Computed values

Task: estimate the HSE06 hybrid DFT result for interstitial H next to interstitial H in theta-Al2O3 (C2/m) (charge +1, spin 1/2, about C1 symmetry, nucleus: O with 4 Al at 1.82 to 2.00 Å, 2.25 Å from the atom with the most spin) (remark: this charge is never the stable one).
Answer: p-orbital spin population in the atom's PAW sphere 0.022 electrons

Q: What does HSE06 hybrid DFT give for vanadium (V, which isn't a vacancy) on Hf's site in monoclinic HfO2 (P21/c) (charge 0, spin 1/2, about C1 symmetry, nucleus: O with 1 V at 2.08 Å and 3 Hf at 2.15 to 2.25 Å, 2.08 Å from the atom with the most spin)?
A: The p-orbital spin population in the atom's PAW sphere is -0.010 electrons.